Task: estimate the r2SCAN ΔSCF result for a Zn atom (neighbours O at 1.93, 1.95 and 2.03 Å; H at 1.85 Å; nearest metal In at 2.96 Å; 1.85 Å from the defect) at an O vacancy holding one H (charge +1; as H on metal; the missing O was bonded to 1 In and 2 Zn; nearest metals In at 1.9 Å, Zn at 2.2 Å, Zn at 2.3 Å, Zn at 3.3 Å and In at 4.1 Å) in low-density amorphous InGaZnO4 (5.24 g/cm³) (remark: not checked against measurements; a learned potential made the glass; includes a lasting rearrangement of the glass; without the cell's charged background, about 0.2 eV higher per unit of positive charge).
Answer: ΔE_B(Zn 2p) with respect to the pristine-film Zn average 0.16 eV

Q: What does r2SCAN+rVV10 give for the reaction [C2H3O2]* + Mo(C6H6)2 → [C2H3O2]Mo(C6H6)* + C6H6 at a full inhibitor layer of acetic acid (bound by AcOH + OH* → C2H3O2* + H2O; 3.4 per nm²) on amorphous SiO2 with 4.1 OH per 100 Å² of surface (1.45 nm² periodic slab model) (remark: not checked against measurements; a structure isn't fully relaxed; from a constrained structure, not a true saddle; one patch of a glass that a learned potential made; the slab has a lower form)?
A: The apparent activation energy relative to the separated reactants is 1.36 eV.

Task: estimate the hybrid DFT (HSE06) result for Al on Si's site next to interstitial O in diamond cubic Si (Fd-3m) (in its lowest form at each charge).
Answer: formation enthalpy change ΔH_f of the defect (q = +1, E_F = E_VBM) at -1.5% hydrostatic volumetric strain 80 meV, formation enthalpy change ΔH_f of the defect (q = +1, E_F = E_VBM) at +1.5% hydrostatic volumetric strain -79 meV, formation energy relative to the unstrained crystal at -2% biaxial strain in the (001) plane, most stable orientation, defect charge +1, Fermi energy at the valence band edge -86 meV, formation energy relative to the unstrained crystal at +2% biaxial strain in the (001) plane, most stable orientation, defect charge +1, Fermi energy at the valence band edge -126 meV, change in defect formation energy at -1% strain under uniaxial stress along [110] for charge state +1, most favorable orientation, Fermi level at the VBM -78 meV and change in defect formation energy at +1% strain under uniaxial stress along [110] for charge state +1, most favorable orientation, Fermi level at the VBM -32 meV

Task: estimate the r2SCAN+rVV10 result for an m-HfO2 (111) slab in vacuum (P21/c, 10 cation layers) (without adsorbed species) (remark: not checked against measurements).
Answer: cation Bader charge averaged over cation layer 1 on both sides (layer 1 = outermost) 2.62 e, cation Bader charge averaged over cation layer 2 on both sides (layer 1 = outermost) 2.65 e, cation Bader charge averaged over cation layer 3 on both sides (layer 1 = outermost) 2.65 e, cation Bader charge averaged over cation layer 4 on both sides (layer 1 = outermost) 2.65 e and cation Bader charge averaged over cation layer 5 on both sides (layer 1 = outermost) 2.65 e

Task: estimate the r2SCAN with semicore states result for a Zn atom (bonded to 3 O at 1.94 to 1.95 Å) in amorphous In-Zn mixed oxide with a molar In-to-Zn ratio of 1:2 (quenched, defect-free, sample ID 2) (remark: such values missed their lab check; a learned potential made the glass).
Answer: C_Q(⁶⁷Zn) 50.4 MHz

Task: estimate the RPBE//rev-vdW-DF2 result for MoO2F adsorbed on Mo(110) (remark: the same calculation in rev-vdW-DF2 missed its lab check).
Answer: binding energy to the surface (negative if bound) -3.82 eV and ΔE_form (ref. Mo(s), HF(g), H2O(g), H2(g)) -2.45 eV

Task: estimate the ωB97X-D3(BJ) result for gaseous MoCl2(NCMe)⁺ (quartet, rearranged, cation of: (acetonitrile)dichloromolybdenum).
Answer: distance between the closest pair of molybdenum and chlorine atoms 2.196 Å and R_Mo–N 2.083 Å

Task: estimate the LAK on r2SCAN geometries result for tetragonal SnO2 (P42/mnm) with 6.25% of the Sn atoms replaced by Mo (1.7×10²¹ cm⁻³) (periodically repeated neutral dopants, lattice constants fixed at the undoped r2SCAN values, no SOC) (remark: not checked against measurements; one dopant per cell can't show mixed charge states).
Answer: number of free carriers per dopant atom in the host bands 0.00

Q: What does DFT (r2SCAN) give for Ar migration by the interstitial mechanism in zinc-blende SiGe (F-43m) (an ordered alloy, path: the lowest for long-range travel, charge 0) (remark: not checked against measurements)?
A: The diffusion barrier at -1.5% volume change under isotropic (hydrostatic) strain is 1.382 eV, the diffusion barrier at +1.5% volume change under isotropic (hydrostatic) strain is 1.356 eV, the diffusion barrier with -2% equibiaxial strain applied in the (001) plane (most favourable orientation) is 1.380 eV, the diffusion barrier with +2% equibiaxial strain applied in the (001) plane (most favourable orientation) is 1.335 eV, the migration energy at -1% strain under uniaxial stress along [110], most favorable orientation is 1.301 eV and the migration energy at +1% strain under uniaxial stress along [110], most favorable orientation is 1.290 eV.

Q: What does RPBE ΔSCF on r2SCAN+rVV10 geometries give for a C atom (bonded to 3 H, and to Ru of the surface) of intact adsorbed AlMe3 on Ru(0001), with a quarter layer of O in hcp hollows (2×2) (coverage 0.99 per nm²) (remark: its lab check passed, but had no case like this; partly dissociated, with a bond stretched by over 18%; at best metastable, as a reacted form is lower)?
A: The carbon 1s electron binding energy below the Fermi level after calibration against a single experimental peak is 283.78 eV.

Task: estimate the r2SCAN+rVV10 result for a freestanding (001)-oriented ZrO2 thin film 6 cation layers thick, cut from the ferroelectric orthorhombic Pca2_1 phase (polar axis [001], coverage of 4 H2O per 27 Å² on each face, with 1 H⁺ per 27 Å² shifted from the positive face to the negative face) (remark: not checked against measurements).
Answer: mean Bader charge of the cations in cation layer 1 from the face the polarization points toward 2.68 e, mean Bader charge of the cations in cation layer 2 from the face the polarization points toward 2.68 e, mean Bader charge of the cations in cation layer 3 from the face the polarization points toward 2.68 e, mean Bader charge of the cations in cation layer 4 from the face the polarization points toward 2.68 e, mean Bader charge of the cations in cation layer 5 from the face the polarization points toward 2.68 e and mean Bader charge of the cations in cation layer 6 from the face the polarization points toward 2.70 e

Q: What does rev-vdW-DF2 give for BO adsorbed on the W (110) facet (remark: this method missed its lab check)?
A: The reaction energy to form it from the gases BH3, H2O and H2 is -2.64 eV.

Q: What does r2SCAN+rVV10 give for the band of the O-H stretch of hydrogen-bonded OH bonded to two Al (one mode per cell) at the reacting site before the step O-H* + Hf(OMe)4 → O-Hf(OMe)3* + MeOH on hydroxylated α-Al2O3(0001), with 15.3 bridging OH per nm² (1.4 nm² cell) (remark: not checked against measurements)?
A: The IR intensity per cell with the field normal to the surface is 0.3 km/mol.

Task: estimate the RPBE on rescaled rev-vdW-DF2 geometries result for a single C-for-Rh substitution in the uppermost atomic plane of Rh(111) (C moves off-site on relaxation) (remark: the same calculation in rev-vdW-DF2 missed its lab check on pure metals; metastable, as the impurity lies lower away from the site).
Answer: formation energy of substitutional C at the Rh site with respect to CH4(g) − 2 H2(g) and Rh(s) 2.91 eV and seg. energy (ref. like site at depth 4.3 Å, negative favors this site) -0.82 eV

Task: estimate the DFT (PBEsol) result for Sn incorporated on the Si sublattice in B20 CoSi (P2_13) (remark: not checked against measurements).
Answer: minimum principal component of the elastic dipole tensor (positive = expansive) 12.9 eV, median of the three elastic dipole tensor eigenvalues (positive when the crystal tends to expand) 12.9 eV and highest principal component of the elastic dipole tensor, P_max (positive for expansion of the host) 17.4 eV

Task: estimate the ωB97M-V//ωB97X-D3(BJ) result for the gas-phase dissociation B(CH2Ph)Cl2 → BCl2 + CH2Ph (remark: not checked against measurements).
Answer: bond dissociation energy (BDE) at 0 K 4.04 eV

Q: What does DFT (r2SCAN) give for W incorporated on the Ga sublattice in beta-Ga2O3 (C2/m) (defect charge +3, Ga site with CN = 6, host d(Ga–O) = 1.94–2.07 Å) (remark: such values missed their lab check)?
A: The initial-state ΔBE(O 1s) w.r.t. perfect crystal (one atom at r = 1.9 Å from defect center, 3rd highest value of 3 site types at this r) is 1.83 eV, the O 1s BE shift vs. defect-free bulk in the initial-state approximation (single atom 1.9 Å from the defect centre, 2nd highest in value of 3 environments at this distance) is 2.36 eV, the oxygen 1s initial-state chemical shift in binding energy, referenced to the perfect host and averaged over the 2 atoms in the highest-valued of 3 distinct sets located 1.9 Å from the centre of the defect is 2.70 eV, the initial-state chemical shift of the O 1s binding energy with respect to the defect-free host, averaged over 2 atoms located 2.0 Å from the center of the defect is 1.74 eV and the initial-state O 1s core-level shift ΔE_B with respect to the perfect crystal for the atom at 3.4 Å from the defect centre is 1.14 eV.

Q: What does DFT (r2SCAN) give for an O atom (bonded to 2 Ga and 1 Zn; to 1 Ga and 2 Zn without the defect; 1.95 Å from the defect) at an O vacancy holding two H (charge +2; as one H on metal and a hydroxyl; the missing O was bonded to 2 Ga and 1 Zn; nearest metals Ga at 1.7 Å, Ga at 2.1 Å, Zn at 2.2 Å, Zn at 3.3 Å and Zn at 3.5 Å) in amorphous Ga-Zn mixed oxide with a molar Ga-to-Zn ratio of 1:1 (remark: such values missed their lab check; a learned potential made the glass)?
A: The oxygen-17 quadrupolar coupling C_Q is 4.35 MHz and the quadrupolar asymmetry parameter η_Q is 0.59.

Q: What does ωB97M-V//ωB97X-D3(BJ) give for the electron-induced cleavage of a free Co(CO)(NO)(PH3) molecule into neutral Co(CO)(PH3), the NO⁺ fragment ion and 2 outgoing electrons (remark: not checked against measurements; the double hybrid and the other functionals disagree; spin-contaminated)?
A: The thermodynamic energy threshold E_thr at 0 K is 11.01 eV.

Q: What does r2SCAN+rVV10 give for a gain peak (mostly the antisymmetric deformation of CH3 bonded to Si) in the infrared difference spectrum (after less before, reacting groups only, field normal to the surface, 20 cm-1 line width) of the step N-H* + SiMe3Cl → N-SiMe3* + HCl on NH2/NH-terminated β-Si3N4(0001) (6.0 NH2 nm⁻², 6.0 NH nm⁻²) (slab model with a cell area of 1.5 nm²) (remark: such values missed their lab check in r2SCAN+rVV10; the product may have lower forms)?
A: The harm. freq. is 1461 cm⁻¹.

Q: What does LAK give for F on O's site in a stack of monoclinic ZrO2(010) between TiN(001) electrodes with 5.5 more O per nm² (in monoclinic ZrO2, 4.6 Å from the outermost electrode layer at interface 1, site with 3 Zr nearest neighbours, areal density 9.2×10¹³ cm⁻²) (remark: one site in one model)?
A: The charge state at the electrode Fermi level is 1 e, the number of electrons donated to the metal gate by the defect, Bader partitioning is 0.38 and the Bader charge on F is -0.82 e.

Q: What does LAK on r2SCAN geometries give for an O atom (bonded to 2 In and 2 Zn; 3.78 Å from the defect) at an O vacancy (charge +2; the missing O was bonded to 3 In; nearest metals In at 2.5 Å, In at 2.5 Å, In at 2.5 Å, In at 3.3 Å and Zn at 3.4 Å) in amorphous In-Ga-Zn oxide (In:Ga:Zn = 2:1:2) (remark: such values missed their lab check; a learned potential made the glass; includes a lasting rearrangement of the glass)?
A: The oxygen-17 quadrupolar coupling C_Q is 3.91 MHz.